First-principles data

B2GP-PLYP-D3(BJ)//ωB97X-D3(BJ) run on dissociative electron ionisation of an isolated IrOBr molecule giving neutral IrBr, O⁺ and 2 outgoing electrons (remark: not checked against measurements) finished: thermochemical threshold at 0 K = 19.12 eV
ωB97M-V//ωB97X-D3(BJ) run on the gas-phase ion-pair formation e⁻ + In(NCO)2 → In(NCO)⁺ + NCO⁻ + e⁻ (remark: not checked against measurements) finished: thermochemical threshold at 0 K = 7.51 eV
B2GP-PLYP-D3(BJ)//ωB97X-D3(BJ) run on the gas-phase dissociative electron attachment e⁻ + SiEtCl3 → SiEtCl2⁻ + Cl (remark: not checked against measurements) finished: thermochemical threshold at 0 K = 2.62 eV
B2GP-PLYP-D3(BJ)//ωB97X-D3(BJ) run on gas-phase ion-pair formation e⁻ + RhMeCl → RhCl⁻ + CH3⁺ + e⁻ (remark: not checked against measurements) finished: thermochemical threshold at 0 K = 10.51 eV
ωB97M-V//ωB97X-D3(BJ) run on gas-phase ion-pair formation e⁻ + Mo(NtBu)F2 → Mo(NtBu)F⁺ + F⁻ + e⁻ (remark: not checked against measurements) finished: thermochemical threshold at 0 K = 9.50 eV
ωB97M-V//ωB97X-D3(BJ) run on the gas-phase ion-pair formation e⁻ + SiHClBr → SiHBr⁺ + Cl⁻ + e⁻ (remark: not checked against measurements) finished: thermochemical threshold at 0 K = 8.66 eV
r²SCAN-D4//ωB97X-D3(BJ) run on dissociative ionization of gas-phase SiHClBrI by electron impact to give SiHBrI⁺ + Cl + 2e⁻ (remark: not checked against measurements) finished: thermochemical threshold at 0 K = 12.02 eV
CCSD(T)//ωB97X-D3(BJ) run on the gas-phase ion-pair formation e⁻ + MoEt → Mo⁺ + C2H5⁻ + e⁻ (remark: not checked against measurements) finished: thermochemical threshold at 0 K = 9.16 eV
PBE0-D3(BJ)//ωB97X-D3(BJ) run on gas-phase dissociative electron attachment e⁻ + Sn(vinyl)2 → Sn(vinyl) + C2H3⁻ (remark: not checked against measurements) finished: thermochemical threshold at 0 K = 2.20 eV
ωB97M-V//ωB97X-D3(BJ) run on gas-phase dissociative electron attachment e⁻ + Ge(OH)(Me-amd) → Ge(Me-amd)⁻ (rearranged) + OH, Me-amd: N,N'-dimethylacetamidinato (remark: not checked against measurements) finished: thermochemical threshold at 0 K = 4.18 eV
B2GP-PLYP-D3(BJ)//ωB97X-D3(BJ) run on gas-phase dissociative ionization e⁻ + SiCl3(dmae) → SiCl2(dmae) + Cl⁺ + 2 e⁻, dmae: 2-dimethylaminoethoxo (remark: not checked against measurements) finished: thermochemical threshold at 0 K = 17.36 eV
ωB97M-V//ωB97X-D3(BJ) run on reaction SnH2(CF3)(g) + e⁻ → SnH(CF3)(g) + H⁻(g) (remark: not checked against measurements) finished: thermochemical threshold at 0 K = 1.13 eV